Computed values

Ag2NiO2 in C2/m | r2SCAN+rVV10 (remark: the magnetic order is undecided) | magnetic moment 0.00 μB per atom
LaYMg4 in F-43m | r²SCAN | magnetic moment 0.00 μB per atom